| Compound | Space group | System | Method | Remark | Result |
|---|---|---|---|---|---|
| Co2Zn2Ge | P-3m1 | -1.6% uniaxial strain along [11-20] | DFT (PBEsol) | - | cell volume per atom 13.1 A^3/atom |
| Ag3Ga | Pm-3m, #221 | - | PET-OMat-S (machine-learned potential) | - | frequency of the lowest Γ-point optical mode (negative values denote imaginary frequencies) 81.26 cm^-1 |
| InSbV2O8 | P2, #3 | lattice parameters set to BiSbV2O8 values | DFT (r2SCAN) | - | calculated minimum direct band gap 2.461 eV |
| AuGeP | P3m1, #156 | - | DFT (r2SCAN) | - | electronic DOS in a window of about ±0.2 eV centered on the Fermi energy 0.349 states/eV per atom; Fermi velocity averaged over the Fermi surface 10.51 10⁵ m/s; G_Hill 30.68 GPa; VRH Young's modulus 83.79 GPa; C11 152.1 GPa; C12 67.40 GPa |
| Ti6Zn4AlCd | C2/m | - | DFT (r2SCAN) | doubtful | G_Hill 63.98 GPa; VRH Young's modulus 161.2 GPa; frequency of the highest optical mode at Γ in the computed cell 339.6 cm^-1; alloy formation enthalpy from the Cmmm parent compounds Ti3Zn2Cd and Ti3Zn2Al -14.89 meV per atom; Hill-averaged Poisson ratio 0.260; longitudinal wave velocity of the polycrystalline aggregate 5.767 km s⁻¹ |
| Li4Ge4AsP3 | R3m, #160 | - | DFT (LDA) | doubtful: it includes the strain energy of another functional's geometry | enthalpy of formation -0.32 eV per atom |
| NbVMo4 | Cmmm, #65 | - | SevenNet-l3i5 (machine-learned potential) | without LO-TO splitting | maximum zone-center phonon frequency (no LO-TO splitting) 226 cm^-1 |
| CsGeTlCl6 | P312, #149 | - | mTASK | - | conduction-band effective mass 3.59 m_0 |
| AgMn2InTe4 | I-42m, #121 | ε_biax = +1.5% in the (001) plane | DD-RSH-CAM | - | calculated minimum direct band gap 2.071 eV; largest local magnetic moment (spin contribution) 4.732 Bohr magnetons |
| CaMgAgAuCd | C2221 | on the lattice of CaMgAgAuZn | PET-OMAD-S (machine-learned potential) | without LO-TO splitting | maximum zone-center phonon frequency (no LO-TO splitting) 273 cm^-1 |
| Li6AgAuO2 | P-6m2 | - | DFT (PBEsol) | - | frequency of the lowest Γ-point optical mode (negative values denote imaginary frequencies) -49.92 cm^-1 |
| L12 FePt3 | - | +1.6% biaxial strain in (001), no Poisson relaxation | DFT (PBEsol) | not the ground state; without LO-TO splitting | maximum zone-center phonon frequency (no LO-TO splitting) 179 cm^-1 |